{"formula": "ordered K0.5Li0.5FeSi2O6", "sg": "#12", "xc": "r2SCAN+U", "lead of parallel spins over the best other order [meV per magnetic atom]": -1}
{"formula": "Hf1 O27 V10", "sg": "#1", "xc": "HSE06 hybrid DFT", "volume [Å³/atom]": 20.2}
{"formula": "Nb1 O5 Sb1", "sg": "#9", "xc": "HSE06 hybrid DFT", "calculated least direct gap [eV]": 4.18}
{"formula": "Ba6 Nb3 O18 Ru2 Tl1", "sg": "#164", "xc": "r2SCAN+rVV10", "remark": "the magnetic order is undecided", "largest atomic moment [μB]": 1.12, "magnetisation [T]": 0.10, "lead of parallel spins over the best other order [meV per magnetic atom]": 0.0}
{"formula": "Cu1 Na3 Nb4 O12", "sg": "#2", "xc": "r2SCAN meta-GGA", "density [g/cm³]": 4.58, "energy above competing phases [meV/atom]": 29, "cohesive energy [eV/atom]": 5.92}
{"formula": "BaMgSe2", "sg": "Pnma", "case": "(101) surface", "xc": "r2SCAN meta-GGA", "surface energy [J/m2]": 0.43}
{"formula": "Ca4 Fe5 Ni6", "sg": "#189", "xc": "r2SCAN meta-GGA", "volume [Å³/atom]": 16.8}
{"formula": "F6 Ni1 Sn1", "sg": "#148", "xc": "HSE06 hybrid DFT", "calculated least direct gap [eV]": 5.37}
{"formula": "tricalcium tungstate", "sg": "#148", "xc": "r2SCAN meta-GGA", "density [g/cm³]": 4.80, "energy above competing phases [meV/atom]": -59, "cohesive energy [eV/atom]": 6.19}
{"formula": "Cu1 Lu1 O3", "sg": "#62", "xc": "r2SCAN+U", "calculated least direct gap [eV]": 0.61}
{"formula": "Ba1 Pt2 Y1", "sg": "#59", "xc": "r2SCAN meta-GGA", "volume [Å³/atom]": 26.1}
{"formula": "B6 C1 P6 Si1 (11-20)", "sg": "#160", "xc": "r2SCAN+rVV10", "ionization energy [eV]": 5.60}